DFT results

We ran r2SCAN meta-GGA on KGaH3BP2O10 in #15 and found that its B/G is 1.54, its longitudinal speed of sound is 6.39 km s⁻¹, its v_t is 3.77 km s⁻¹, its Debye-averaged speed of sound is 4.17 km s⁻¹, its T_D is 572 K and its minimum lattice thermal conductivity is 1.6 W/(m K).
We ran r2SCAN meta-GGA on Ca2Pd3P in #166 and found that its compression modulus is 102 GPa.
We ran r2SCAN meta-GGA on Mg5Ag in R32 and found that its partial DOS of Ag 4d states at E_F per eV and Ag atom is 0.020.
We ran r2SCAN meta-GGA on PtCuAg in #107 and found that its resistivity–mean free path product along the worst axis is 12.5 ×10⁻¹⁶ Ω m².
When Sc2GaAl2 in Amm2 is calculated with r2SCAN meta-GGA, the volume is 18 Å³ per atom.
When RbLi2PuI6 in #146 is calculated with HSE06 hybrid DFT, the theoretical energy gap is 2.8 eV.
We ran r2SCAN meta-GGA on In5Ga5Bi in #187 and found that its In 5s orbital occupancy per atom is 1.4, its E_F-referenced center of mass of the occupied In 5s partial DOS is -4.32 eV, its In 5p orbital occupancy per atom is 1.5, its Ga 4s orbital occupancy per atom is 1.2, its E_F-referenced center of mass of the occupied Ga 4s partial DOS is -5.74 eV and its Ga 4p orbital occupancy per atom is 2.0.
We ran r²SCAN+rVV10 on Cs2TeBr2F4 in #139 and found that its hole effective mass in the ab plane is 12 mₑ and its hole effective mass along the c axis is 0.41 mₑ.
We ran r²SCAN+rVV10 on ZnGa2TeSe3 in P1 and found that its principal EFG component V_zz at the Zn site is -0.58 ×10²¹ V/m², its asymmetry parameter of the electric field gradient at Zn is 0.67, its Zn NQCC (absolute value) is 1.70 MHz, its highest Zn NQR frequency is 0.475 MHz, its principal EFG component V_zz at the Te site is -29.5 ×10²¹ V/m² and its asymmetry parameter of the electric field gradient at Te is 0.56.
When CaZnVF6 in #163 is calculated with r²SCAN+U shifted to the HSE06 gap, the long-wavelength refractive index is 1.49, the high-frequency relative permittivity is 2.21, the 589 nm refractive index is 1.50, the static electronic birefringence is 0.013, the optical birefringence at 589 nm is 0.013 and the Abbe coefficient is 74.
When Ba3Rh2In3 in #63 is calculated with r2SCAN meta-GGA, the Ba 5p orbital occupancy per atom is 5.9, the E_F-referenced center of mass of the occupied Ba 5p partial DOS is -13.91 eV, the Rh 4d orbital occupancy per atom is 8.7, the E_F-referenced center of mass of the occupied Rh 4d partial DOS is -1.79 eV, the In 5s orbital occupancy per atom is 1.5 and the E_F-referenced center of mass of the occupied In 5s partial DOS is -5.41 eV.
We ran r2SCAN meta-GGA on Ba4Sn5Ge2 in #10 and found that its ⟨q_Bader⟩(Ba) is 1.22 e, its ⟨q_Bader⟩(Sn) is -0.66 e and its ⟨q_Bader⟩(Ge) is -0.79 e.